DFT results

LuAuSi (P-6m2), +2.25% uniaxial strain along [0001], other dimensions held by r²SCAN → mean distance to the nearest neighbour 2.660 Å, shortest distance from Lu to its first shell of neighbours 2.942 Å, longest distance from Lu to its first shell of neighbours 3.683 Å
Na2HgSiS3Se (Cm) by BEEF-vdW → volume 24.7 Å³ per atom
FeCoCl3I (P1) by PBEsol → energy of formation -0.51 eV per atom
HfPd (P4/nmm), +1.5% biaxial strain in the (110) plane by r²SCAN (remark: doubtful) → mean Fermi velocity 2.519 10⁵ m/s
anatase-type ZrO2 (I41/amd) by PBEsol (remark: doubtful) → hole mass (harmonic mean over directions) 1.184 m_e
Al3NbO7 (Pnma) by MACE-MPA-0 (machine-learned potential) → energy of formation -2.79 eV per atom
AlGaLa$_{2}$O$_{6}$ (R$\bar{3}$, #148) by RPA@r²SCAN → energy of formation -3.30 eV per atom
HfO$_{6}$Pb$_{2}$Zr (Fm$\bar{3}$m, #225) by HISS → calculated band gap 4.05 eV